Simulation summary

tetragonal TlInSe2 (space group I4/mcm), temperature: 300 K; r2SCAN+rVV10; lattice thermal conductivity κ_L 0.75 W/m-K; isotope-pure lattice thermal conductivity (LTC) 0.75 W/m-K; lattice thermal conductivity including grain-boundary scattering (100 nm grains) 0.67 W/m-K; lattice thermal diffusivity 0.51 mm²/s; isochoric heat capacity per unit volume 1.45 MJ/(m³ K); mode-heat-capacity-weighted average anharmonic linewidth as a percentage of frequency 6.1
monoclinic NbTe2 (space group C2/m), at 600 K; r2SCAN+rVV10 (remark: metallic, and in good metals electrons carry most of the heat; by PBEsol + spin-orbit coupling, their part is 7.5 W/(m K) at 300 K; the lattice part leaves out scattering by electrons, so may be too high); lattice thermal conductivity κ_L 2.5 W/m-K; isotope-pure lattice thermal conductivity (LTC) 2.5 W/m-K; lattice thermal conductivity including grain-boundary scattering (100 nm grains) 1.9 W/m-K; lattice thermal diffusivity 1.6 mm²/s; isochoric heat capacity per unit volume 1.54 MJ/(m³ K); mode-heat-capacity-weighted average anharmonic linewidth as a percentage of frequency 2.5
Ba2AuTe2F2 (space group P-4m2), at 300 K; r2SCAN+rVV10 (remark: metallic, and in good metals electrons carry most of the heat; the lattice part leaves out scattering by electrons, so may be too high); κ_lat (a axis) 1.6 W/m-K; κ_L along b 1.6 W/m-K; κ_L along c 1.0 W/m-K
Y2TeO6 (space group P212121), temperature: 600 K; r2SCAN; κ_lat (a axis) 2.5 W/m-K; κ_L along b 2.3 W/m-K; κ_L along c 2.3 W/m-K
MgHfN2 (space group Pnma), at 300 K; r2SCAN; lattice thermal conductivity κ_L 23 W/m-K; isotope-pure lattice thermal conductivity (LTC) 23 W/m-K; lattice thermal conductivity including grain-boundary scattering (100 nm grains) 9.4 W/m-K; lattice thermal diffusivity 9.7 mm²/s; isochoric heat capacity per unit volume 2.37 MJ/(m³ K); mode-heat-capacity-weighted average anharmonic linewidth as a percentage of frequency 0.99
Ca2Pd3O8 (space group C2/m), at 300 K; r2SCAN; κ_lat (a axis) 12 W/m-K; κ_L along b 22 W/m-K; κ_L along c 21 W/m-K
CdI2 (space group R-3m), temperature: 300 K; r2SCAN+rVV10; lattice thermal conductivity κ_L 0.95 W/m-K; isotope-pure lattice thermal conductivity (LTC) 0.95 W/m-K; lattice thermal conductivity including grain-boundary scattering (100 nm grains) 0.81 W/m-K; lattice thermal diffusivity 0.83 mm²/s; isochoric heat capacity per unit volume 1.14 MJ/(m³ K); mode-heat-capacity-weighted average anharmonic linewidth as a percentage of frequency 6.3
beta-PtO2 (space group Pnnm), at 300 K; r2SCAN; lattice thermal conductivity κ_L 120 W/m-K; isotope-pure lattice thermal conductivity (LTC) 130 W/m-K; lattice thermal conductivity including grain-boundary scattering (100 nm grains) 46 W/m-K; lattice thermal diffusivity 46 mm²/s; isochoric heat capacity per unit volume 2.71 MJ/(m³ K); mode-heat-capacity-weighted average anharmonic linewidth as a percentage of frequency 0.27
InTe (space group R-3m), at 300 K; r2SCAN+rVV10; lattice thermal conductivity κ_L 4.9 W/m-K; isotope-pure lattice thermal conductivity (LTC) 5.0 W/m-K; lattice thermal conductivity including grain-boundary scattering (100 nm grains) 2.6 W/m-K; lattice thermal diffusivity 4.4 mm²/s; isochoric heat capacity per unit volume 1.12 MJ/(m³ K); mode-heat-capacity-weighted average anharmonic linewidth as a percentage of frequency 1.2 [measured: InTe (I4/mcm): thermal conductivity 0.5 W/(m K) (300 K, lattice part, approximate)]
Pm2O3 (space group P-3m1), at 600 K; r2SCAN; lattice thermal conductivity κ_L 2.8 W/m-K; isotope-pure lattice thermal conductivity (LTC) 2.8 W/m-K; lattice thermal conductivity including grain-boundary scattering (100 nm grains) 2.4 W/m-K; lattice thermal diffusivity 1.1 mm²/s; isochoric heat capacity per unit volume 2.62 MJ/(m³ K); mode-heat-capacity-weighted average anharmonic linewidth as a percentage of frequency 6.8
Pr3Au3Sb4 (space group I-43d), temperature: 300 K; r2SCAN+rVV10; lattice thermal conductivity κ_L 1.7 W/m-K; isotope-pure lattice thermal conductivity (LTC) 1.8 W/m-K; lattice thermal conductivity including grain-boundary scattering (100 nm grains) 1.1 W/m-K; lattice thermal diffusivity 1.1 mm²/s; isochoric heat capacity per unit volume 1.58 MJ/(m³ K); mode-heat-capacity-weighted average anharmonic linewidth as a percentage of frequency 1.4
CaZnO2 (space group Pnma), temperature: 300 K; r2SCAN; κ_lat (a axis) 2.7 W/m-K; κ_L along b 5.1 W/m-K; κ_L along c 2.9 W/m-K